Calculated properties

When the gas-phase ligand exchange WOCl4 + SiH(CH3)3 → WH(O)Cl3 + SiCl(CH3)3 is calculated with transition-state theory with Eckart tunneling on ωB97M-V//ωB97X-D3(BJ) (remark: not checked against measurements), the log10 of the per-collision reaction probability at 100 °C in the high-pressure limit is -12.3, the log10 of the per-collision reaction probability at 200 °C in the high-pressure limit is -10.9, the log10 of the per-collision reaction probability at 300 °C in the high-pressure limit is -10.0 and the log10 of the per-collision reaction probability at 400 °C in the high-pressure limit is -9.3. When the reaction Hf(NMe2)4 → C8H23HfN4* + H* (by C-H scission; Hf(NMe2)4 = tetrakis(dimethylamido)hafnium) at a full inhibitor layer of CF3COOH (bound by CF3COOH → C2OF3* + O* + ½ H2; 3.4 per nm²) on bare W(110) (1.48 nm² cell, gas at 10 Pa) is calculated with transition-state theory on optB88-vdW//r2SCAN+rVV10 (remark: not checked against measurements; from a constrained structure, not a true saddle; with estimated vibrations), the log10 of the reaction probability at 250 °C is 0.0.